DFT results

formula, symmetry, functional, result
Tl3MoO4(HTeO3)·2H2O, P1, HSE06, computed band gap 4.04 eV
Cd(NO3)Br, P21, r²SCAN+rVV10, density 4.41 g/cm³; cohesive energy 3.39 eV/atom